DFT results

[r²SCAN] (O₂)_i in amorphous In–Ga–Zn–O (In:Ga:Zn = 2:1:1), charge -2, as a peroxide ion, with O bonded to Zn at 2.00 Å, In at 2.20 Å, and O bonded to Ga at 1.88 Å (remark: a learned potential made the glass): r(O–O) = 1.504 angstrom, highest harmonic vibrational frequency of the defect atoms (host fixed) = 857 cm-1, average partial charge of that oxygen from Bader analysis = -0.72 e
[HSE] corundum (alumina), vacancy–magnesium defect pair (VO–MgAl), charge 0, spin 1/2, about C1 symmetry, nucleus: Al with 5 O at 1.79 to 1.98 Å, 3.72 Å from the atom with the most spin (remark: the isotropic part lacks core polarization): isotropic hyperfine parameter a for ²⁷Al = 34.2 MHz, b(²⁷Al) = (A_∥ − A_iso)/2 = 5.93 MHz
[transition-state theory on r²SCAN+rVV10] a-Si₃N₄ surface bearing 4.3 NH₂ groups and 4.3 NH groups per nm², dicarbonyl(cyclopentadienyl)(ethyl)ruthenium adsorbed on a full inhibitor layer of acetic acid (bound by AcOH + NH2* → C2H3O2* + NH3; 4.3 per nm²), 1.16 nm² supercell (remark: not checked against measurements; one patch of a glass that a learned potential made; the slab has a lower form; with estimated vibrations): Arrhenius E_a for molecular desorption at 250 °C = 0.73 eV, log10(ν_des / s⁻¹) for desorption of the intact molecule at 250 °C = 17.9, common logarithm of k_des in s⁻¹ for the molecularly adsorbed species leaving intact at 150 °C = 9.3, common logarithm of k_des in s⁻¹ for the molecularly adsorbed species leaving intact at 250 °C = 10.9, common logarithm of k_des in s⁻¹ for the molecularly adsorbed species leaving intact at 350 °C = 12.1
[RPBE on rescaled r²SCAN geometries] platinum silicide [Pnma], isolated [010] wire in vacuum, 0.46 nm in diameter,, modeled as a periodic Pt₂Si₂ cell of 4 atoms (remark: not checked against measurements; the relaxation wasn't fully converged): energy per atom relative to the bulk crystal at 0 K = 1.053 eV per atom, energy relative to bulk, normalised to the nominal surface area (T = 0 K) = 1.26 J/m^2
[r²SCAN on HSE06 geometries] monoclinic zirconia [P2₁/c], germanium substitutional on zirconium (GeZr), charge -1, spin 1/2, about C1 symmetry, nucleus: Ge with 3 O at 1.84 to 1.87 Å, part of the defect and with the most spin (remark: this charge is never the stable one): germanium-73 quadrupole coupling constant (QCC) = 31.7 MHz, integrated spin magnetization in the atom's Voronoi volume = 0.477 electrons
[r²SCAN+rVV10] tetragonal HfO₂ (P42/nmc) whose cation sites are 6.25% La and 6.25% Al and whose O sites are 3.12% vacant for charge compensation, fully relaxed Hf₂₈La₂Al₂O₆₂ supercell, one special quasi-random structure (remark: not checked against measurements; the tetragonal cell is distorted, and is tetragonal only on average): polycrystalline bulk modulus in the Hill approximation = 208 GPa, isotropic aggregate shear modulus, (G_V + G_R)/2 = 78 GPa
[r²SCAN] an extra Cu atom in hydrogenated amorphous silicon, with 10% H, charge +1, mean over cells' lowest sites (remark: a learned potential made the glass): total magnetic moment = 0 μ_B
[r²SCAN] wurtzite Al0.67Sc0.33N with O on 12.5% of the anion sites and compensating vacancies on 4.17% of the cation sites, stress-free, one quasi-random Al30Sc16N42O6 cell, lowest unconstrained path found for polarization reversal in 48 formula units (remark: not checked against measurements): ferroelectric switching barrier = 64.7 meV per formula unit